At the HSE06 on r²SCAN geometries level, an O atom (bonded to 1 Ga and 3 Zn at 1.95 to 2.18 Å) in amorphous InGaZnO$_{4}$ cooled from the melt at 3 K/ps (defect-free quenched configuration #2) (remark: such values missed their lab check; a learned potential made the glass) shows a ¹⁷O C_Q of -2.93 MHz.